First-principles data

A surface Hf atom (bonded to 7 O; 2.6 Å below the adsorbate-free surface's top heavy atom) beside intact adsorbed HfCp(NMe2)3 on a-HfO2 with OH coverage of 6.7 nm⁻² (surface concentration Γ = 0.84 nm⁻²) was studied in r2SCAN+rVV10 (remark: one small patch, and a learned potential made the glass; at best metastable, as a reacted form is lower; a bond of the surface opens), where its length of the shortest hafnium–oxygen bond equals 1.98 Å and its longest Hf–O bond length equals 2.52 Å.